Calculated properties

Q: What does HSE06 ΔSCF on r2SCAN+rVV10 geometries give for a Zn atom (in HOZn; bonded to O, and to 2 O of the surface) of the adsorbed product of the step O-ZnMe* + H2O → O-Zn(OH)* + CH4 (earlier: ZnMe2 binds at O-H and loses Me as CH4) on ZnO(0001) (wurtzite, hydroxylated, 5.6 bridging OH/nm²) (coverage 0.92 per nm²) (remark: its lab check passed, but had no case like this; the slab has an unscreened polarization field; the slab's own field lowers the top's lines by roughly 0.2 eV against the substrate's; its calibration, in a metal, may not carry over; the product may have lower forms)?
A: The binding energy E_b of the zinc 2p3/2 level with respect to the vacuum level of the surface without adsorbates (calibrated to one measured line) is 1025.28 eV.